{"formula": "Sr2Ca2SbBiO", "sg": "I4mm, #107", "case": "+2% [001] uniaxial strain, lateral dimensions fixed", "xc": "r2SCAN", "frequency of the lowest Γ-point optical mode (negative values denote imaginary frequencies) [cm-1]": 63.80}
{"formula": "GaAlB3N5", "sg": "R3m, #160", "case": "pressure: 20 GPa", "xc": "r2SCAN", "frequency of the lowest Γ-point optical mode (negative values denote imaginary frequencies) [cm-1]": 121.9}
{"formula": "L12 TaRh3", "sg": "Pm-3m, #221", "case": "+4.5% shear, axes [110] and [001]", "xc": "PET-OMat-S (machine-learned potential)", "frequency of the lowest Γ-point optical mode (negative values denote imaginary frequencies) [cm-1]": 103.6}
{"formula": "TiNi2", "sg": "Cmcm", "xc": "r2SCAN", "frequency of the lowest Γ-point optical mode (negative values denote imaginary frequencies) [cm-1]": 121.7}
{"formula": "Hf-In-Sn compound HfIn2Sn", "sg": "I-4m2, #119", "xc": "HISS", "frequency of the lowest Γ-point optical mode (negative values denote imaginary frequencies) [cm-1]": 72.79}
{"formula": "Ti4RuPd", "sg": "P4/mmm", "case": "-3% biaxial strain in the (001) plane, other dimensions held", "xc": "HISS", "frequency of the lowest Γ-point optical mode (negative values denote imaginary frequencies) [cm-1]": 117.7}
{"formula": "ordered Cd0.25Hg0.75S0.25Te0.75", "sg": "Amm2, #38", "case": "+1.6% biaxial strain parallel to (001)", "xc": "Stillinger-Weber (force field)", "frequency of the lowest Γ-point optical mode (negative values denote imaginary frequencies) [cm-1]": 42.34}
{"formula": "V2Fe", "sg": "P-3m1", "case": "at 2.5 GPa", "xc": "HISS", "frequency of the lowest Γ-point optical mode (negative values denote imaginary frequencies) [cm-1]": 275.6}